Compound & Space group & Case & Theory & Remark & ω_max(Γ) [cm⁻¹] \\
\hline
trigonal TiPd2O6 & P-31m, no. 162 & constrained to the ZrPd2O6 lattice & r2SCAN & without LO-TO splitting & 616 \\
rhombohedral ordered Ge2.5Si0.5C & R3m, no. 160 & - & r2SCAN & without LO-TO splitting & 678 \\
tetragonal WRu2Si & P4/mmm, no. 123 & - & PBEsol & without LO-TO splitting & 355 \\
AsTe2 & C2/m & - & r2SCAN & without LO-TO splitting & 204 \\
NaO3 & P21 & - & r2SCAN & doubtful: the differences between the cells may be largely numerical noise or rounding; without LO-TO splitting & 1084 \\
trigonal MnNi3Ga2 & P-3m1, no. 164 & biaxial ε∥ = -1.5%, (0001) plane & PBEsol & without LO-TO splitting & 270 \\
orthorhombic ordered In0.4Ga0.6P0.4As0.6 & Imm2, no. 44 & biaxial ε∥ = +1%, (001) plane & r2SCAN & without LO-TO splitting & 343 \\
orthorhombic ordered Sn0.75Si0.25O2 & Immm, no. 71 & - & PBEsol & without LO-TO splitting & 797 \\